Computed values

DFT (PBEsol) gives the band of the symmetric Si-Cl stretch of Cl bonded to Si (one mode per cell) at the reacting site after the step SiH2Cl2(g) → SiHCl2* + H* (at two bonded surface atoms (bare Ge and bare Ge)) on otherwise H-covered Si(110) (1.3 nm² cell) (remark: the product may have lower forms) a band position (harmonic approximation) of 507 cm⁻¹.